Simulation summary

| Crystal | Space group | Functional | Volume [Å³ per atom] |
|---|---|---|---|
| Al2ScInN4 | I-4m2 | DFT (PBEsol) | 10.2 |